Calculated properties

r2SCAN+rVV10 run on C2H4BrN3 [P21/c] finished: elastic constant C44 = 9.1 GPa, elastic constant C55 = 12.5 GPa, elastic constant C66 = 11.0 GPa, elastic constant C15 = -8.7 GPa, elastic constant C25 = -2.8 GPa, elastic constant C35 = -8.7 GPa
r2SCAN+U run on BiCrAsO6 [C2] finished: elastic constant C11 = 321 GPa, elastic constant C12 = 126 GPa, elastic constant C13 = 97.5 GPa, elastic constant C22 = 308 GPa, elastic constant C23 = 92.7 GPa, elastic constant C33 = 199 GPa
DFT (r2SCAN) run on Ir2Ga9 [P21/c] finished: elastic constant C46 = -2.4 GPa
DFT (r2SCAN) run on Sr5O(AsO4)3 [P63/m] finished: elastic constant C11 = 114 GPa, elastic constant C12 = 44.6 GPa, elastic constant C13 = 51.9 GPa, elastic constant C33 = 150 GPa, elastic constant C44 = 30.1 GPa
r2SCAN+rVV10 run on C18H10N4O4Zn [P-1] finished: elastic constant C11 = 29.1 GPa, elastic constant C12 = 13.7 GPa, elastic constant C13 = 18.0 GPa, elastic constant C22 = 55.6 GPa, elastic constant C23 = 13.2 GPa, elastic constant C33 = 46.2 GPa
DFT (r2SCAN) run on TaPtSi [Pnma] finished: elastic constant C11 = 338 GPa, elastic constant C12 = 198 GPa, elastic constant C13 = 160 GPa, elastic constant C22 = 327 GPa, elastic constant C23 = 203 GPa, elastic constant C33 = 372 GPa
DFT (r2SCAN) run on Mg7(HAsO4)4(AsO4)2 [P-1] finished: elastic constant C44 = 54.7 GPa, elastic constant C55 = 46.6 GPa, elastic constant C66 = 42.5 GPa, elastic constant C14 = -10.9 GPa, elastic constant C15 = -4.4 GPa, elastic constant C16 = 4.7 GPa
r2SCAN+rVV10 run on As2Te2S [P-1] finished: elastic constant C24 = -2.7 GPa, elastic constant C25 = 1.9 GPa, elastic constant C26 = 6.2 GPa, elastic constant C34 = 1.7 GPa, elastic constant C35 = -8.2 GPa, elastic constant C36 = -2.0 GPa
DFT (r2SCAN) run on K2Cr4O13 [Pc] finished: elastic constant C44 = 10.6 GPa, elastic constant C55 = 10.6 GPa, elastic constant C66 = 3.9 GPa, elastic constant C15 = -0.4 GPa, elastic constant C25 = -2.0 GPa, elastic constant C35 = -0.3 GPa
r2SCAN+rVV10 run on MgIn2Te4 [P-42m] finished: elastic constant C11 = 44.0 GPa, elastic constant C12 = 28.7 GPa, elastic constant C13 = 22.4 GPa, elastic constant C33 = 37.8 GPa, elastic constant C44 = 19.8 GPa, elastic constant C66 = 24.6 GPa
r2SCAN+rVV10 run on Pt2SnS6 [C2/m] finished: elastic constant C44 = 58.7 GPa, elastic constant C55 = 15.6 GPa, elastic constant C66 = 12.0 GPa, elastic constant C15 = 1.9 GPa, elastic constant C25 = 3.7 GPa, elastic constant C35 = 23.0 GPa
r2SCAN+U+rVV10 run on FeGeF4 [C2/c] finished: elastic constant C11 = 99.0 GPa, elastic constant C12 = 14.1 GPa, elastic constant C13 = 17.1 GPa, elastic constant C22 = 16.3 GPa, elastic constant C23 = 11.7 GPa, elastic constant C33 = 131 GPa
r2SCAN+U run on Sr2MnIrO6 [I4/m] finished: elastic constant C16 = 11.9 GPa
DFT (r2SCAN) run on Hf3PdPt2ZnIn2 [Amm2] finished: elastic constant C44 = 68.6 GPa, elastic constant C55 = 87.0 GPa, elastic constant C66 = 83.4 GPa
DFT (r2SCAN) run on Mg6Au5Sn [Immm] finished: elastic constant C11 = 137 GPa, elastic constant C12 = 73.5 GPa, elastic constant C13 = 39.6 GPa, elastic constant C22 = 95.4 GPa, elastic constant C23 = 76.3 GPa, elastic constant C33 = 135 GPa
r2SCAN+rVV10 run on C14H9Cu2N5S2 [P21] finished: elastic constant C44 = 4.9 GPa, elastic constant C55 = 5.3 GPa, elastic constant C66 = 22.1 GPa, elastic constant C15 = 3.8 GPa, elastic constant C25 = 2.3 GPa, elastic constant C35 = 5.7 GPa
r2SCAN+U run on Mn2(CO3)3 [P1] finished: elastic constant C44 = 25.3 GPa, elastic constant C55 = 21.8 GPa, elastic constant C66 = 21.2 GPa, elastic constant C14 = -8.2 GPa, elastic constant C15 = -11.9 GPa, elastic constant C16 = -5.1 GPa
DFT (r2SCAN) run on Hf6MoPt [I4/mmm] finished: elastic constant C11 = 199 GPa, elastic constant C12 = 111 GPa, elastic constant C13 = 98.1 GPa, elastic constant C33 = 163 GPa, elastic constant C44 = 66.3 GPa, elastic constant C66 = 76.5 GPa
r2SCAN+rVV10 run on In7AlAs8 [F-43m] finished: elastic constant C11 = 87.9 GPa, elastic constant C12 = 49.1 GPa, elastic constant C44 = 40.3 GPa
DFT (r2SCAN) run on RuSbTe [P21] finished: elastic constant C46 = -22.5 GPa
DFT (r2SCAN) run on MoNi4Pt3 [I4/mmm] finished: elastic constant C11 = 362 GPa, elastic constant C12 = 201 GPa, elastic constant C13 = 206 GPa, elastic constant C33 = 273 GPa, elastic constant C44 = 132 GPa, elastic constant C66 = 110 GPa
DFT (r2SCAN) run on SrLaY2Co [P4/mmm] finished: elastic constant C11 = 72.0 GPa, elastic constant C12 = 17.0 GPa, elastic constant C13 = 21.0 GPa, elastic constant C33 = 59.5 GPa, elastic constant C44 = 23.7 GPa, elastic constant C66 = 19.5 GPa
r2SCAN+U run on Nb4VO12 [P1] finished: elastic constant C45 = 0.3 GPa, elastic constant C46 = -4.9 GPa, elastic constant C56 = -4.6 GPa
r2SCAN+rVV10 run on BaRhBiSb [Cmcm] finished: elastic constant C44 = 26.0 GPa, elastic constant C55 = 26.7 GPa, elastic constant C66 = 25.6 GPa